Calculated properties

formula & symmetry & system & functional & result \\
\hline
Ca3La2 & R-3m & 8 GPa & r2SCAN & a-axis length 3.526 Å; cell length c 43.55 Å; density 4.229 g/cm^3; average nearest-neighbor distance 3.472 Å; minimum first-shell distance around Ca 3.526 Å; distance from calcium to the furthest atom in its first coordination sphere 3.585 Å \\
ZrAgSi & P-6m2 & - & r2SCAN & atomic volume 17.5 Å^3/atom \\
BaMgPdCd & R3m & - & HSE06 & calculated band gap Eg 0.00 eV \\
LaHgPO & P4/nmm & - & MACE-MPA-0 (machine-learned potential) & atomic volume 20.0 Å^3/atom \\